| formula | space group | system | theory | remark | result |
|---|---|---|---|---|---|
| tetragonal IrRhGe4 | I41/amd, No. 141 | (110)-oriented surface, 8.3 Å thick | r2SCAN+SOC | - | surface energy 1.1 J m⁻² |
| tetragonal LaPd4Pt2Sb | P-4m2, No. 115 | - | PET-MAD-S 1.6 (machine-learned potential) | - | energy of mixing ΔE_mix (reference states: LaPd6Sb and LaPt6Sb, both in space group P4/mmm) -7.432 meV/atom |
| Au5In2 | C2/c | (100) surface, 13.1 Å film | HSE | doubtful: it includes the strain energy of another functional's geometry | surface energy 0.8 J m⁻² |
| monoclinic Cs2Cu2CrTe4 | C2/m, No. 12 | - | HSE | - | formation energy from the elements -0.6 eV per atom |
| cubic SiGeC4N8 | P-43m, No. 215 | - | MS0 | doubtful: the cell and its end members may not have kept one structure | energy of mixing ΔE_mix (reference states: SiC2N4 and GeC2N4, both in space group Pn-3m) 0.758 meV/atom |
| trigonal Mg3HgZn2Te6 | P3m1, No. 156 | silver replacing mercury, 1 of 4 replaced | r2SCAN+rVV10 | doubtful: the moment doesn't fit the electron count, so bands are partly filled on this k-mesh | theoretical widest band gap in the vicinity of the Fermi level 1.063 eV; theoretical HOMO-LUMO gap 0.000 eV |
| SnSSe | - | As substituting for S in a sheet, 1 in 12 | HSE12 | - | theoretical widest band gap in the vicinity of the Fermi level 1.317 eV; theoretical HOMO-LUMO gap 1.317 eV; net magnetic moment of the simulation cell (spin only) 1 Bohr magnetons; maximum spin magnetic moment on a single atom 0.454 Bohr magnetons |
| orthorhombic TaNb2Ge6 | C222, No. 21 | (001)-oriented surface, 13.5 Å thick | GGA-PBEsol | - | DOS near E_F (about ±0.2 eV) 0.651 states/eV per atom |